First-principles data

Task: estimate the DFT (LDA) result for trigonal Ga3InSe4 (space group P3m1, #156).
Answer: directionally averaged hole effective mass (harmonic mean) 0.129 m0

Q: What does DFT (LDA) give for monoclinic Ge3Si3N8 (space group Pm, #6)?
A: The directionally averaged hole effective mass (harmonic mean) is 1.246 m0.

Q: What does DFT-PBE give for half-Heusler NiZrGe?
A: The directionally averaged hole effective mass (harmonic mean) is 0.597 m0, the Voigt–Reuss–Hill shear modulus is 79.26 GPa, the Young's modulus (Voigt–Reuss–Hill average) is 199.5 GPa, the C11 is 242.5 GPa and the C12 is 85.25 GPa.

Task: estimate the PBE+D3 result for tetragonal BiAsO4 (space group I-4, #82) (remark: doubtful).
Answer: directionally averaged hole effective mass (harmonic mean) 6.313 m0

Q: What does DFT-PBE give for orthorhombic HfGe2SiO8 (space group Pmmm, #47)?
A: The directionally averaged hole effective mass (harmonic mean) is 1.841 m0.

Task: estimate the DFT-r2SCAN result for tetragonal TiZrBa2O6 (space group P4/mmm, #123) (at 6 GPa) (remark: doubtful).
Answer: directionally averaged hole effective mass (harmonic mean) 1.165 m0

Q: What does DFT (LDA) give for orthorhombic Al2GaP3 (space group C222, #21) (-3% biaxial strain in the (010) plane, other dimensions held)?
A: The directionally averaged hole effective mass (harmonic mean) is 0.296 m0.

Task: estimate the SCAN result for hexagonal AlLuSc2O6 (space group P-6m2, #187).
Answer: directionally averaged hole effective mass (harmonic mean) 1.194 m0

Task: estimate the DFT (LDA) result for Sn3S4Se2 (space group Cm) (-2.25% biaxial strain in the (001) plane).
Answer: directionally averaged hole effective mass (harmonic mean) 0.639 m0

Q: What does DFT-PBE give for monoclinic PbHfGeSiO8 (space group P2, #3) (remark: doubtful)?
A: The directionally averaged hole effective mass (harmonic mean) is 1.248 m0.

Q: What does DFT-r2SCAN give for tetragonal Hf2PbSrO6 (space group P4/mmm, #123) (remark: doubtful)?
A: The directionally averaged hole effective mass (harmonic mean) is 1.473 m0.

Q: What does DFT-r2SCAN give for monoclinic Mg2GeSiN4 (space group Pc, #7) (+3% shear strain between [100] and [010])?
A: The directionally averaged hole effective mass (harmonic mean) is 1.683 m0, the strain energy is 2.688 meV atom⁻¹ and the shear stress is 2.560 GPa.